{"formula": "Cu2VS4", "sg": "P-42m", "xc": "LDA", "bulk modulus K [GPa]": 34}
{"formula": "Pb2SnSTe2", "sg": "P3m1", "xc": "PBEsol", "bulk modulus K [GPa]": 49}
{"formula": "SrAg5Se4", "sg": "Immm", "xc": "PBEsol", "bulk modulus K [GPa]": 61}
{"formula": "Ta5Mo3", "sg": "C2/m", "xc": "PET-MAD-S 1.6 (machine-learned potential)", "bulk modulus K [GPa]": 167}
{"formula": "LaPdNiSb2", "sg": "P4/nmm", "xc": "PBEsol", "bulk modulus K [GPa]": 110}
{"formula": "Nb2Mo6CN7", "sg": "P3m1", "xc": "PBEsol", "bulk modulus K [GPa]": 368}
{"formula": "CoPbO6At", "sg": "P312", "xc": "PBEsol", "bulk modulus K [GPa]": 88}
{"formula": "YSc5Ga2O2", "sg": "Amm2", "xc": "PBEsol", "bulk modulus K [GPa]": 101}
{"formula": "Co2PdPtNi5", "sg": "Cm", "xc": "r2SCAN", "bulk modulus K [GPa]": 212}
{"formula": "InGa2AlP2As2", "sg": "Fmm2", "xc": "PBEsol", "bulk modulus K [GPa]": 73}
{"formula": "NiCO5", "sg": "P1", "xc": "rVV10", "bulk modulus K [GPa]": 38}
{"formula": "Mg5Zr4", "sg": "I4/mmm", "xc": "PBEsol", "bulk modulus K [GPa]": 59}
{"formula": "Ta2Ti3Ru7", "sg": "P3m1", "xc": "PET-OMat-S (machine-learned potential)", "bulk modulus K [GPa]": 220}
{"formula": "Co3Pt2NiSi3", "sg": "P3m1", "xc": "PBEsol", "bulk modulus K [GPa]": 213}
{"formula": "YZr4Ru5", "sg": "P4/mmm", "xc": "PBEsol", "bulk modulus K [GPa]": 178}
{"formula": "Ca2Pd4AgSb3", "sg": "P-4m2", "xc": "MACE-MPA-0 (machine-learned potential)", "bulk modulus K [GPa]": 72}
{"formula": "CaZn2Bi2", "sg": "P-3m1", "xc": "SevenNet-l3i5 (machine-learned potential)", "bulk modulus K [GPa]": 33}
{"formula": "NaAgC2", "sg": "P4/mmm", "xc": "PET-OMat-S (machine-learned potential)", "bulk modulus K [GPa]": 38}
{"formula": "Pd3Ag2Hg2", "sg": "C2/c", "xc": "PET-MAD-S 1.6 (machine-learned potential)", "bulk modulus K [GPa]": 117}
{"formula": "Ba2AuSb", "sg": "P4/mmm", "xc": "HISS", "bulk modulus K [GPa]": 33}
{"formula": "Ga5Al3As4Sb4", "sg": "Cm", "xc": "PET-OMat-S (machine-learned potential)", "bulk modulus K [GPa]": 53}
{"formula": "Ta8V8Fe5Co3", "sg": "P422", "xc": "MACE-MPA-0 (machine-learned potential)", "bulk modulus K [GPa]": 173}
{"formula": "MgV4AlC2", "sg": "P-6m2", "xc": "PET-OMat-S (machine-learned potential)", "bulk modulus K [GPa]": 130}
{"formula": "K4Pd2Te3Se", "sg": "Cm", "xc": "PBEsol", "bulk modulus K [GPa]": 25}
{"formula": "AuAlS2", "sg": "C2/m", "xc": "HSE06", "bulk modulus K [GPa]": 86}
{"formula": "CrSnO4", "sg": "I-4m2", "xc": "PBEsol", "bulk modulus K [GPa]": 186}
{"formula": "TiWCu", "sg": "P4/nmm", "xc": "r2SCAN", "bulk modulus K [GPa]": 194}
{"formula": "BaHfS3", "sg": "Cmcm", "xc": "PBEsol", "bulk modulus K [GPa]": 59}
{"formula": "Mn2Fe2Co", "sg": "R-3m", "xc": "PBEsol", "bulk modulus K [GPa]": 308}
{"formula": "Y4N2BrCl5", "sg": "Cm", "xc": "SevenNet-l3i5+D3(BJ) (machine-learned potential)", "bulk modulus K [GPa]": 34}
{"formula": "In3Ga3P2As4", "sg": "C222", "xc": "MACE-MPA-0+D3(BJ) (machine-learned potential)", "bulk modulus K [GPa]": 67}
{"formula": "Ti3Pd4In2", "sg": "P-3m1", "xc": "MACE-MPA-0 (machine-learned potential)", "bulk modulus K [GPa]": 123}